Compound & Symmetry & Theory & Volume per atom [Å^3/atom] \\
\hline
Nb$_3$TiB$_2$Sn$_2$ & P3m1 & DFT-r2SCAN & 16 \\